Calculated properties

InAlP2 [P-4m2], Y on In's site / r²SCAN / Bader charge of the Y atom (defect charge 0): 1.86 e